Simulation summary

Ga<sub>2</sub>Al<sub>2</sub>PSb<sub>3</sub> [Cm] | r²SCAN | calculated VBM–CBM gap 0.81 eV
ordered Mg<sub>0.75</sub>Zn<sub>0.25</sub>S [Cmmm] | evGW@r2SCAN | calculated VBM–CBM gap 3.09 eV
BaSrCa<sub>2</sub>Ge<sub>2</sub> [Pmn2<sub>1</sub>], on the lattice of BaSrCa2Sn2 | r²SCAN | calculated VBM–CBM gap 0.71 eV
Mo2GaC [R3m] | HISS | calculated VBM–CBM gap 0.00 eV [lab value: Mo2GaC (MAX phase): band gap 0 eV (a metal, no gap)]